Computed values

[DFT (r2SCAN)] HfMoSn2S8 in C2/m, (001) biaxial strain, ε = -0.8%: density of states within about 0.4 eV of the Fermi level = 0.431 states/eV per atom, energy relative to the unstrained cell = 1.032 meV/atom, mean in-plane stress, positive in tension = -0.821 GPa
[rMS-RPBEl] In3GaPAs3 in P3m1, (0001) biaxial strain, ε = +0.75%: volume = 27.3 Å³ per atom
[DFT (PBEsol)] PbHg3Te4 in P-43m: bulk modulus = 37 GPa
[rSCAN] Nb2PtCo3 in R-3m: density of states within about 0.2 eV of the Fermi level = 1.397 states/eV per atom
[DFT (PBEsol)] CaTiCl5 in C2/c: volume = 26.0 Å³ per atom
[DFT (r2SCAN)] LaCe2In2 in Imm2, under uniaxial strain of -1.6% in the [100] direction: density of states within about 0.2 eV of the Fermi level = 1.085 states/eV per atom, spin polarisation near the Fermi level = 44.44 %, largest spin moment on one atom = 0.919 μB
[DFT (r2SCAN)] ZrSeS in P-4m2: density = 4.437 g/cm³, mean distance to the nearest neighbour = 2.602 Å, lattice constant a = 7.542 Å, lattice constant c = 10.65 Å, mean distance from the Zr site to its 6 nearest neighbours = 2.636 Å
[PBEsol+SOC] L21 NbCo2Sn: magnetic moment = 0.43 μB per atom; vs measured: saturation moment per atom 0.13 μB (L2_1)